First-principles data

r²SCAN run on LaScNi2Sn2 in P-3m1, No. 164 finished: heat of formation = -0.70 eV per atom
r²SCAN run on Ca2MgCrO6 in I4/m, No. 87 finished: heat of formation = -2.58 eV per atom
r²SCAN run on HfGe in Pnma, No. 62 finished: heat of formation = -0.69 eV per atom
r²SCAN run on TaCr2Mn in F-43m (remark: doubtful: a missing or small moment may come from starting with too little spin, or none) finished: heat of formation = 0.23 eV per atom